First-principles data

- a regular Si-Si bond with added H and Cl near the interface of SiO2 on Si0.75Ge0.25(001) strained to Si, 1.6 Å into the Si0.75Ge0.25 from interface 1: HSE (remark: one site in one model; not checked against measurements) ΔE of passivation with H2 and Cl2 molecular references at E_F = E_midgap(Si0.75Ge0.25), negative = exothermic -0.10 eV, passivation reaction energy (negative if exothermic) from HCl (Fermi level at mid-gap of Si0.75Ge0.25) 0.88 eV
- O vacancy with added H and Cl near the interface of nitrided SiO2 on the polar faces of 4H-SiC, 0.9 Å into the amorphous SiO2 from interface 1, the Si face, (0001), of 4H-SiC against nitrided SiO2: r²SCAN (remark: one site in one model; not checked against measurements) passivation reaction energy (negative if exothermic) exchanging atoms with H2 molecules and Cl2 molecules (Fermi level at mid-gap of 4H-SiC) -2.68 eV, passivation reaction energy (negative if exothermic) from HCl (Fermi level at mid-gap of 4H-SiC) -1.71 eV